Compound, Symmetry, Case, Method, Remark, Result
Sr2AlGeP, P21/m, Mg on Al's site, r2SCAN+rVV10 with HSE06 band edges, -, E(0/1-) - E_VBM 0.01 eV; E_CBM - E(0/1-) 0.68 eV
beta-silver metavanadate, "Cm, monoclinic", vanadium self-interstitial, r2SCAN with HSE06 band edges, -, E(2+/1+) - E_VBM 1.58 eV; E_CBM - E(2+/1+) 1.27 eV; E(1+/0) - E_VBM 2.02 eV; E_CBM - E(1+/0) 0.84 eV
strontium yttrium oxide, "Cmcm, orthorhombic", "Cl substituting for O (ClO), direct coordinates 0 0.45 0.25, Wyckoff symbol 4c", r2SCAN with HSE06 band edges, -, E(1+/0) - E_VBM 4.67 eV; E_CBM - E(1+/0) 0.03 eV
bismuth oxide iodate, "Pca21, orthorhombic", "C substituting for O (CO), position 4a, x/a = 0.15, y/b = 0.7, z/c = 0.23", DD-RSH-CAM, further charges may be stable, E(4+/2+) - E_VBM 1.75 eV; E_CBM - E(4+/2+) 2.48 eV; E(2+/1-) - E_VBM 2.74 eV; E_CBM - E(2+/1-) 1.48 eV; E(1-/2-) - E_VBM 2.76 eV; E_CBM - E(1-/2-) 1.47 eV
CdBeTe2, "I-42d, tetragonal", Cd-site vacancy (VCd), DFT-HSE06, -, E(1-/2-) - E_VBM 0.65 eV; E_CBM - E(1-/2-) 2.08 eV
Rb2AgAs3Se6, "P21/c, monoclinic", "Ge substituting for As (GeAs), 4e Wyckoff site, (x, y, z) = (0.34, 0.54, 0.37)", DFT-HSE06, -, E(1+/0) - E_VBM 0.41 eV; E_CBM - E(1+/0) 1.72 eV; E(0/1-) - E_VBM 0.84 eV; E_CBM - E(0/1-) 1.30 eV
Cs3ZnH5, "I4/mcm, tetragonal", interstitial Cu atom (Cu(i)), DFT-HSE06, -, E(1+/0) - E_VBM 2.98 eV; E_CBM - E(1+/0) 0.73 eV; E(0/1-) - E_VBM 3.30 eV; E_CBM - E(0/1-) 0.41 eV
ScSiTe3, "P-31m, trigonal", Br substituting for Te (BrTe), DD-RSH-CAM, -, E(1+/1-) - E_VBM 1.18 eV; E_CBM - E(1+/1-) 0.21 eV
Sr3TeS2, "Immm, orthorhombic", N substituting for Te (NTe), DFT-HSE06, -, E(1+/0) - E_VBM 0.40 eV; E_CBM - E(1+/0) 2.25 eV; E(0/1-) - E_VBM 1.24 eV; E_CBM - E(0/1-) 1.41 eV
ordered CuIn0.5Ga0.5TeSe, "C2, monoclinic", interstitial H atom (H(i)), r2SCAN+rVV10 with HSE06 band edges, -, E(1+/1-) - E_VBM 0.60 eV; E_CBM - E(1+/1-) 0.37 eV
cotunnite-type barium fluoride, -, "F-site vacancy (VF), direct coordinates 0.47 0.25 0.83, Wyckoff symbol 4c", DD-RSH-CAM, -, E(1+/0) - E_VBM 9.32 eV; E_CBM - E(1+/0) 3.22 eV; E(0/1-) - E_VBM 10.65 eV; E_CBM - E(0/1-) 1.89 eV
Si2(CN2)N2, "Aea2, orthorhombic", B substituting for C (BC), DD-RSH-CAM, further charges may be stable, E(1+/0) - E_VBM 0.69 eV; E_CBM - E(1+/0) 6.77 eV; E(0/1-) - E_VBM 2.63 eV; E_CBM - E(0/1-) 4.83 eV
garnet-type Ca3Zn3Te2O12, -, antisite Zn on the Ca sublattice (ZnCa), r2SCAN with HSE06 band edges, -, E(1+/0) - E_VBM 0.83 eV; E_CBM - E(1+/0) 3.40 eV
orthorhombic Sr2Si, Pnma, "Li on Sr's site, site 4c at 0.15 0.25 0.58", r2SCAN with HSE06 band edges, -, E(0/1-) - E_VBM 0.01 eV; E_CBM - E(0/1-) 0.81 eV
LiNbO2, R3m, Li vacancy, DFT-HSE06, -, E(0/1-) - E_VBM 0.05 eV; E_CBM - E(0/1-) 2.40 eV
Ag3NbS4, P-43m, Ag on Nb's site, r2SCAN+rVV10 with HSE06 band edges, further charges may be stable, E(1-/2-) - E_VBM 1.89 eV; E_CBM - E(1-/2-) 0.67 eV; E(2-/3-) - E_VBM 2.24 eV; E_CBM - E(2-/3-) 0.31 eV
ordered AgGaSe1.5S0.5, "C2, monoclinic", Ag-site vacancy (VAg), DD-RSH-CAM, -, E(0/1-) - E_VBM 0.06 eV; E_CBM - E(0/1-) 2.05 eV
calcium metavanadate, "C2/m, monoclinic", La substituting for Ca (La(Ca)), DFT-HSE06, -, E(1+/0) - E_VBM 3.66 eV; E_CBM - E(1+/0) 0.85 eV
Ca4Nb2O9, "P21/c, monoclinic", "W substituting for Nb (WNb), 4e Wyckoff site, (x, y, z) = (0.33, 0.51, 0.16)", DD-RSH-CAM, -, E(1+/0) - E_VBM 4.61 eV; E_CBM - E(1+/0) 1.64 eV; E(0/1-) - E_VBM 5.57 eV; E_CBM - E(0/1-) 0.68 eV; E(1-/2-) - E_VBM 5.63 eV; E_CBM - E(1-/2-) 0.62 eV
ordered ZnSnAs1.5P0.5, "C2, monoclinic", C substituting for P (CP), DFT-HSE06, -, E(0/1-) - E_VBM 0.02 eV; E_CBM - E(0/1-) 0.95 eV
SiAsTe3, R-3, interstitial H, r2SCAN+rVV10 with HSE06 band edges, -, E(1+/1-) - E_VBM 0.21 eV; E_CBM - E(1+/1-) 0.81 eV
monoclinic hafnia, "P21/c, monoclinic", S substituting for O (SO), DFT-HSE06, S_O(+8) may not be converged; the host may rearrange around S_O(+6); S_O(+6) may not be converged, E(8+/6+) - E_VBM 0.42 eV; E_CBM - E(8+/6+) 5.27 eV
FeSe2, Pa-3, Fe vacancy, r2SCAN with HSE06 band edges, further charges may be stable, E(1+/0) - E_VBM 1.32 eV; E_CBM - E(1+/0) 0.26 eV; E(0/1-) - E_VBM 1.44 eV; E_CBM - E(0/1-) 0.14 eV; E(1-/2-) - E_VBM 1.52 eV; E_CBM - E(1-/2-) 0.07 eV
YCuSe2, "C2/m, monoclinic", Y self-interstitial (Y(i)), DFT-HSE06, further charges may be stable, E(3+/2+) - E_VBM 0.82 eV; E_CBM - E(3+/2+) 1.15 eV; E(2+/1+) - E_VBM 1.38 eV; E_CBM - E(2+/1+) 0.59 eV
beta-SnSe, Cmcm, Sb on Sn's site, DFT-HSE06, "By its imaginary polar vibration the perfect crystal would distort at 0 K, and these numbers are for the undistorted form", E(1+/0) - E_VBM 0.48 eV; E_CBM - E(1+/0) 0.00 eV
BiAsO4, P21/c, Bi vacancy, r2SCAN with HSE06 band edges, -, E(1+/2-) - E_VBM 1.32 eV; E_CBM - E(1+/2-) 3.50 eV; E(2-/3-) - E_VBM 1.36 eV; E_CBM - E(2-/3-) 3.46 eV
zincblende magnesium selenide, "F-43m, cubic", Li substituting for Mg (LiMg), DFT-HSE06, further charges may be stable, E(1+/0) - E_VBM 0.62 eV; E_CBM - E(1+/0) 3.05 eV; E(0/1-) - E_VBM 0.68 eV; E_CBM - E(0/1-) 2.98 eV
Ba2BiInSe5, "Cmc21, orthorhombic", "F substituting for Se (FSe), position 4a, x/a = 0, y/b = 0.5, z/c = 0.91", r2SCAN+rVV10 with HSE06 band edges, -, E(1+/1-) - E_VBM 1.48 eV; E_CBM - E(1+/1-) 0.30 eV
CuAu-ordered Ga2SbAs, P-4m2, interstitial As, r2SCAN+rVV10 with HSE06 band edges, -, E(0/1-) - E_VBM 0.34 eV; E_CBM - E(0/1-) 0.33 eV
SrCu2GeSe4, "Ama2, orthorhombic", interstitial H atom (H(i)), r2SCAN with HSE06 band edges, -, E(1+/1-) - E_VBM 0.86 eV; E_CBM - E(1+/1-) 0.84 eV
pre-perovskite PbTiO3, I4/m, Tl on Pb's site, DD-RSH-CAM, -, E(1+/1-) - E_VBM 1.55 eV; E_CBM - E(1+/1-) 2.79 eV
wurtzite GaN, P63mc, Ca on Ga's site next to F on N's site, DFT-r2SCAN, -, E(1+/1-) - E_VBM 2.52 eV